Computed values

The etch step (*O)3Si(OH) + H2O(g) → (*O)2Si(OH)2 + *OH (H2O breaking the Si-O back bond) on α-cristobalite SiO2(101) with 4.9 single silanols per nm² (1.63 nm² cell) was studied in r2SCAN+rVV10, where its zero-point energy contribution to the activation energy from the adsorbed state equals -0.09 eV, its ΔZPE of the transition state relative to the separated reactants equals 0.02 eV, its zero-point energy change upon adsorption prior to reaction equals 0.11 eV and its ZPVE correction to ΔE$_{rxn}$ (product relative to separated reactants) equals 0.11 eV.